DFT results

According to r²SCAN+rVV10 with HSE06 band edges, the RuAl(110)/Nd<sub>2</sub>O<sub>3</sub>(0001) contact (remark: this method failed a lab check: a barrier's change between two metals on one substrate; 4f levels left out) has an electron barrier of 1.58 eV and a hole barrier of 3.69 eV.
According to r²SCAN+rVV10 with HSE06 band edges, the Ag<sub>2</sub>F(01-11)/CaMg<sub>2</sub>Sb<sub>2</sub>(0001) contact (remark: this method failed a lab check: a barrier's change between two metals on one substrate) has an electron barrier of 1.08 eV and a hole barrier of 0.09 eV.
At the r²SCAN+rVV10 with HSE06 band edges level, the YB<sub>4</sub>(001)/Ba<sub>2</sub>HfS<sub>4</sub>(001) contact (remark: this method failed a lab check: a barrier's change between two metals on one substrate) shows an electron barrier of -0.39 eV and a hole barrier of 2.01 eV.
According to hybrid DFT (HSE06), Si(001)/CoSi<sub>2</sub>(001) heterointerface of the sevenfold type with Ga atoms occupying Si sites (1.69 x 10^14 cm^-2) (remark: another sort of site lies lower; a nearly equal site gives another shift; an idealized interface; the same calculation in r2SCAN failed its lab check) has an electron barrier of 0.91 eV and a hole barrier of 0.24 eV.
According to r²SCAN with HSE06 band edges, a VP/AlGaN<sub>2</sub>(000-1) Schottky contact (remark: this method failed its lab check) has an electron barrier of 1.69 eV and a hole barrier of 2.50 eV.
At the r²SCAN+rVV10 with HSE06 band edges level, the Ni(111)/trigonal Pr<sub>2</sub>O<sub>3</sub>(0001) contact (remark: this method failed a lab check: a barrier's change between two metals on one substrate; 4f levels left out) shows an electron barrier of 1.89 eV and a hole barrier of 3.31 eV.
According to r²SCAN+rVV10 with HSE06 band edges, P-62m Pd2Si(10-10) on P42/mnm MgH2(100) (remark: this method failed a lab check: a barrier's change between two metals on one substrate) has an electron barrier of 1.76 eV and a hole barrier of 3.12 eV.
According to r²SCAN with HSE06 band edges, a Co<sub>2</sub>Si/Si(001) Schottky contact, with In segregation (remark: this method failed its lab check) has an electron barrier of 0.55 eV and a hole barrier of 0.57 eV.
According to r²SCAN+rVV10 with HSE06 band edges, the Fe(110)/Ca<sub>2</sub>V<sub>2</sub>O<sub>7</sub>(101) contact (remark: this method failed a lab check: a barrier's change between two metals on one substrate) has an electron barrier of 0.78 eV and a hole barrier of 3.73 eV.
At the r²SCAN with HSE06 band edges level, a Hf<sub>2</sub>Si/ZnO(0001) Schottky contact (remark: this method failed its lab check) shows an electron barrier of -0.24 eV and a hole barrier of 2.74 eV.
At the r²SCAN with HSE06 band edges level, a Ti<sub>5</sub>Ge<sub>3</sub>/6H-SiC(000-1) Schottky contact (remark: this method failed its lab check) shows an electron barrier of 1.14 eV and a hole barrier of 1.77 eV.
At the DFT (r2SCAN) level, Sc substituting for Ni at the NiSi(101)/Si(111) interface (1.95 x 10^14 cm^-2) (remark: another sort of site lies lower; a lone dopant may differ; an idealized interface; this method failed its lab check) shows an electron barrier of 0.26 eV and a hole barrier of 0.52 eV.
At the r²SCAN+rVV10 with HSE06 band edges level, the Rh(100)/AlInAs<sub>2</sub>(001) [zincblende (100)] contact (remark: this method failed a lab check: a barrier's change between two metals on one substrate) shows an electron barrier of 0.57 eV and a hole barrier of 0.82 eV.
According to r²SCAN+rVV10 with HSE06 band edges, Im-3m Cr(111) on R-3c Al2O3(0001) (remark: this method failed a lab check: a barrier's change between two metals on one substrate) has an electron barrier of 3.11 eV and a hole barrier of 5.08 eV.
According to r²SCAN with HSE06 band edges, a ScPt<sub>3</sub>/3C-SiC(110) Schottky contact (remark: this method failed its lab check) has an electron barrier of 0.51 eV and a hole barrier of 1.71 eV.
According to r²SCAN+rVV10 with HSE06 band edges, the baddeleyite-structured ZrO<sub>2</sub>(111)/Cu(001) interface has an electron barrier of 1.27 eV. In experiments on Cu on ZrO2, the Schottky barrier for electrons is 3.25 eV (ALD film on (100) Si, internal photoemission).
At the r²SCAN with HSE06 band edges level, a LaCu<sub>2</sub>/BeTe(001) Schottky contact (remark: this method failed its lab check) shows an electron barrier of 1.69 eV and a hole barrier of 0.72 eV.
According to r²SCAN+rVV10 with HSE06 band edges, Sn(100) on MoO3(100) (molybdite structure) has an electron barrier of 0.40 eV.
At the r²SCAN+rVV10 with HSE06 band edges level, the Ta<sub>2</sub>Se<sub>3</sub>(10-1)/TiS<sub>3</sub>(001) contact (remark: this method failed a lab check: a barrier's change between two metals on one substrate) shows an electron barrier of 0.29 eV and a hole barrier of 0.79 eV.
According to r²SCAN+rVV10 with HSE06 band edges, Fm-3m Au(111) on Pnna SnWO4(010) (remark: this method failed a lab check: a barrier's change between two metals on one substrate) has an electron barrier of 0.33 eV and a hole barrier of 1.45 eV.
According to r²SCAN+rVV10 with HSE06 band edges, the α-cristobalite-structured SiO<sub>2</sub>(001)/NiAl(110) interface has an electron barrier of 3.08 eV.
According to r²SCAN with hybrid band edges, the 4H-SiC/a-Nb<sub>2</sub>Zr<sub>2</sub>O<sub>9</sub> interface (remark: a learned potential made the glass; this method failed a lab check: barrier for electrons) has an electron barrier of -0.123 eV.
At the r²SCAN with HSE06 band edges level, a VPt/AlSb(110) Schottky contact (remark: this method failed its lab check) shows an electron barrier of 1.06 eV and a hole barrier of 0.51 eV.
At the r²SCAN+rVV10 with HSE06 band edges level, the ScAl<sub>3</sub>(110)/LaCuOS(102) contact (remark: this method failed a lab check: a barrier's change between two metals on one substrate) shows an electron barrier of 1.20 eV and a hole barrier of 1.65 eV.